Formula  System  Functional  Remark  Gibbs energy change ΔG for forming the prereaction complex from the separated reactants at 25 °C [kJ mol⁻¹]  ΔG at 25 °C from the separated reactants to the first transition state (Si–O bond formation with hydrogen transfer) [kJ mol⁻¹]  ΔG of the first intermediate (adduct) vs. separated reactants at 25 °C [kJ mol⁻¹]  G<sub>rel</sub> of intermediate 2 after bond scission and attachment of a new group to the center (25 °C, reference: separated reactants) [kJ mol⁻¹]  Gibbs free energy change at 25 °C from the isolated reactants to the third transition state (transfer of hydrogen) [kJ mol⁻¹]  Free energy of the product complex with respect to the isolated reactants at 25 °C [kJ mol⁻¹]
Si–Ge bond cleavage in Si(GeH<sub>3</sub>)(OH)<sub>2</sub>-GeH<sub>3</sub> (a cluster model of SiGe) by OH⁻ in aqueous solution  no further explicit waters, etchant at 1 mol/L, associative path  LC-ωPBE-D3(BJ)/SMD//B3LYP-D4  this method missed its lab check; with so few waters the separated reactants lie too high, so the etchant seems too reactive  -51.2  6.7  -41.3  -72.2  -62.3  -127.0